Calculated properties

PET-OMAD-S (machine-learned potential) gives tetragonal Au2Pd5Te (I4/mmm, no. 139) a c44 of 59.69 GPa, a polycrystalline Poisson's ratio ν (Hill average) of 0.388, an isotropic aggregate VP of 3.959 km/s, a transverse acoustic velocity vT in polycrystalline form of 1.695 km/s and a ΘD (elastic) of 226.4 K.
PET-MAD-S 1.6 (machine-learned potential) predicts that hexagonal Te2Ti6Zn (P-62m, no. 189) has a c44 of 56.32 GPa, a polycrystalline Poisson's ratio ν (Hill average) of 0.307, an isotropic aggregate VP of 5.479 km/s, a transverse acoustic velocity vT in polycrystalline form of 2.888 km/s and a ΘD (elastic) of 367.4 K.
MACE-MPA-0 (machine-learned potential) gives rhombohedral Ni2Ti2Zn3 (R-3m, no. 166) a c44 of 22.17 GPa, a polycrystalline Poisson's ratio ν (Hill average) of 0.385, an isotropic aggregate VP of 4.727 km/s, a transverse acoustic velocity vT in polycrystalline form of 2.047 km/s and a ΘD (elastic) of 284.2 K.
MACE-MPA-0 (machine-learned potential) gives rhombohedral I6KLaLi2 (R3, no. 146) a c44 of 3.88 GPa, a maximum zone-centre vibrational frequency of the computational cell of 184.7 1/cm, a polycrystalline Poisson's ratio ν (Hill average) of 0.350, an isotropic aggregate VP of 2.158 km/s, a transverse acoustic velocity vT in polycrystalline form of 1.037 km/s and a ΘD (elastic) of 101.5 K.
MACE-MPA-0 (machine-learned potential) predicts that hexagonal N7Nb5Ta2 (P-6m2, no. 187) has a c44 of 129.4 GPa and a polycrystalline Poisson's ratio ν (Hill average) of 0.312.
PET-OMat-S (machine-learned potential) predicts that hexagonal Rh3SiY2 (P63/mmc, no. 194) has a c44 of 32.99 GPa, a polycrystalline Poisson's ratio ν (Hill average) of 0.328, an isotropic aggregate VP of 5.016 km/s, a transverse acoustic velocity vT in polycrystalline form of 2.539 km/s and a ΘD (elastic) of 326.3 K.
PET-OMat-S (machine-learned potential) gives Al4PAs3 (P3m1) a c44 of 34.90 GPa, a polycrystalline Poisson's ratio ν (Hill average) of 0.249, a calculated Vickers hardness (empirical relation) of 6.237 GPa, an isotropic aggregate VP of 6.114 km/s, a transverse acoustic velocity vT in polycrystalline form of 3.535 km/s and a ΘD (elastic) of 411.8 K.
SevenNet-0 (machine-learned potential) gives hexagonal Cu5Ni3Pt2 (P-6m2, no. 187) a c44 of 37.33 GPa and a polycrystalline Poisson's ratio ν (Hill average) of 0.386.
PET-OMat-S (machine-learned potential) predicts that hexagonal Al3CuGe2Mg3 (P-62m, no. 189) has a c44 of 31.71 GPa, a polycrystalline Poisson's ratio ν (Hill average) of 0.290, an isotropic aggregate VP of 5.497 km/s, a transverse acoustic velocity vT in polycrystalline form of 2.988 km/s and a ΘD (elastic) of 380.9 K.
MACE-MPA-0 (machine-learned potential) gives tetragonal Rh5SrY4 (P4/mmm, no. 123) a c44 of 31.74 GPa, a polycrystalline Poisson's ratio ν (Hill average) of 0.330, an isotropic aggregate VP of 4.271 km/s, a transverse acoustic velocity vT in polycrystalline form of 2.152 km/s and a ΘD (elastic) of 260.4 K.
DFT (r2SCAN) gives chalcopyrite AgAlSe2 a c44 of 21.40 GPa, a polycrystalline Poisson's ratio ν (Hill average) of 0.365, an isotropic aggregate VP of 4.103 km/s, a transverse acoustic velocity vT in polycrystalline form of 1.891 km/s and a ΘD (elastic) of 218.2 K.
MACE-MPA-0 (machine-learned potential) gives trigonal AlAs3In2 (P-3m1, no. 164) a c44 of 33.92 GPa, a polycrystalline Poisson's ratio ν (Hill average) of 0.317, an isotropic aggregate VP of 4.152 km/s, a transverse acoustic velocity vT in polycrystalline form of 2.150 km/s and a ΘD (elastic) of 256.7 K.
PET-MAD-S 1.6 (machine-learned potential) predicts that hexagonal AuHf4N2Zn (P-6m2, no. 187) has a c44 of 75.38 GPa, a polycrystalline Poisson's ratio ν (Hill average) of 0.268, an isotropic aggregate VP of 4.381 km/s, a transverse acoustic velocity vT in polycrystalline form of 2.466 km/s and a ΘD (elastic) of 326.9 K.
PET-MAD-S 1.6 (machine-learned potential) predicts that tetragonal CaPRh (I41md, no. 109) has a c44 of 35.07 GPa, a polycrystalline Poisson's ratio ν (Hill average) of 0.352, an isotropic aggregate VP of 5.666 km/s, a transverse acoustic velocity vT in polycrystalline form of 2.705 km/s and a ΘD (elastic) of 338.1 K.
SevenNet-l3i5 (machine-learned potential) gives tetragonal Ga2O6Sr3 (I4/mmm, no. 139) a c44 of 53.25 GPa and a polycrystalline Poisson's ratio ν (Hill average) of 0.300.
PET-OMat-S (machine-learned potential) predicts that tetragonal Al3In4N7 (I-4m2, no. 119) has a c44 of 102.8 GPa, a polycrystalline Poisson's ratio ν (Hill average) of 0.275 and a calculated Vickers hardness (empirical relation) of 11.70 GPa.